## tetragonal Nb6 Ta1 in I4/mmm
DFT (r2SCAN) results
bandwidth of hyperbolic dispersion: 0.00 eV
interband ε2 averaged over 800–2500 nm: 9.8

## YPd4GaAl2 in R-3m
DFT (r2SCAN) results
interband contribution to ε2 at 3 eV: 5.7
interband contribution to ε2 at 5 eV: 6.4

## orthorhombic P2 Se7 Zr1 in Fddd
hybrid DFT (HSE06) results
calculated E_gap: 1.74 eV

## rhombohedral Mn2 O8 P2 Sr1 in R-3
r2SCAN+U results
ΔEf: -2.68 eV atom⁻¹